DFT results

Task: estimate the DFT (r2SCAN) result for neutral interstitial bromine (Br_{i}) in Rb2NaScBr6 (I4/m, #87) (supercell size: 30 atoms, reference: pure elements).
Answer: formation energy E_f 1.13 eV

Q: What does DFT (r2SCAN) give for a neutral phosphorus vacancy defect (Vac_{P}) (site 2 of 3) in La2Rh3ZnP4 (P-4m2, #115) (supercell size: 30 atoms, reference: pure elements)?
A: The formation energy E_f is 1.70 eV.